{"formula": "(-111)-oriented monoclinic HfO2 after surface hydroxylation (2.3 × 10¹⁴ terminal and 2.3 × 10¹⁴ bridging OH groups/cm²)", "case": "surface Hf atom (bonded to 6 O, and to O of the adsorbate; 1.7 Å below the adsorbate-free surface's top heavy atom) beside the adsorbed product of the step O-H* + O-Hf(OtBu)3* → (O)2Hf(OtBu)2* + tBuOH (earlier: Hf(OtBu)4 binds at O-H and loses OtBu as tBuOH), coverage 0.76 per nm²", "xc": "HSE06 ΔSCF on r²SCAN+rVV10 geometries", "remark": "its lab check passed, but had no case like this; the product may have lower forms; less sure for a transition metal in a compound", "core-level Hf 4f7/2 binding-energy shift (relative to the substrate's own line) [eV]": 0.31}